We ran r2SCAN+rVV10 on La8ZnBi5 (space group I-4) and found that its computed E_gap is 0.00 eV.

When PuPS4 (space group P-1) is calculated with HSE06, the computed E_gap is 2.71 eV.

We ran r²SCAN on FeCoRh4 intermetallic (space group P4/mmm) and found that its computed E_gap is 0.00 eV.

When BaCuCm2O5 (space group P4/mbm) is calculated with HSE06, the computed E_gap is 3.37 eV.

We ran HSE06 on the potassium neptunium titanium sulfide K2Np2TiS6 (space group C2/m) and found that its computed E_gap is 0.38 eV.

We ran r2SCAN+rVV10 on the cesium mercury chloride Cs4HgCl6 (space group P4/mnc) and found that its computed E_gap is 3.28 eV.

We ran HSE06 on the copper magnesium vanadium oxide CuMgVO4 (space group Cmcm) and found that its computed E_gap is 2.64 eV.

We ran r²SCAN on MgRhCuGa intermetallic (space group Pmmm) and found that its computed E_gap is 0.00 eV.

We ran HSE06 on BaZr2F11 (space group Ibam) and found that its computed E_gap is 0.00 eV.

When the potassium strontium terbium bromide KSrTbBr6 (space group P-31c) is calculated with HSE06 (remark: 4f levels left out), the computed E_gap is 5.65 eV.

We ran HSE06 on AgTeS (space group P1) and found that its computed E_gap is 0.82 eV.

We ran HSE06 on CaMnGe2O7 (space group C2) and found that its computed E_gap is 2.70 eV.